Simulation summary

* Ba2MgSn6 [P-3m1, trigonal]: r²SCAN width of hyperbolic range 0.00 eV, mean interband ε2 from 800 to 2500 nm 35
* LaCu2AlSn [P4/nmm, tetragonal]: r²SCAN width of hyperbolic range 0.00 eV, mean interband ε2 from 800 to 2500 nm 24
* PdZn3 [I4/mmm, tetragonal]: r²SCAN width of hyperbolic range 0.00 eV, mean interband ε2 from 800 to 2500 nm 29
* K2CuCoF6 [P4/mmm, tetragonal]: r2SCAN+U width of hyperbolic range 1.06 eV, mean interband ε2 from 800 to 2500 nm 0.87